transition state for conversion of TaClF₄ and HCl into TaCl₂F₃ and HF by homogeneous vapor-phase protonolysis, singlet path
functional: ωB97X-D3(BJ)
H-F distance (forming bond): 1.19 Å
H-F Mayer bond order (forming bond): 0.39

the transition state of the gas-phase protolysis HfCl3F + HCl → HfCl4 + HF, singlet path
functional: ωB97X-D3(BJ)
H-F distance (forming bond): 1.19 Å
H-F Mayer bond order (forming bond): 0.39

transition state for conversion of PtF₆ and CH₃CH₂OH into Pt(CH₃CH₂O)F₅ and HF by homogeneous vapor-phase protonolysis, triplet path, step 2 of 2
functional: ωB97X-D3(BJ)
H-F distance (bond that the reaction forms): 0.95 Å
H-F Mayer bond order (bond that the reaction forms): 0.89

transition state for conversion of Ir(CH₃O)F₅ and CH₃OH into Ir(CH₃O)₂F₄ and HF by homogeneous vapor-phase protonolysis, quartet path, step 2 of 2
functional: ωB97X-D3(BJ)
H-F distance (bond that the reaction forms): 0.94 Å
H-F Mayer bond order (bond that the reaction forms): 0.92

the product complex of the gas-phase protolysis Ru(OH)2F3 + H2O → Ru(OH)3F2 + HF, doublet
functional: ωB97X-D3(BJ)
H-F distance (bond that the reaction forms): 0.97 Å
H-F Mayer bond order (bond that the reaction forms): 0.84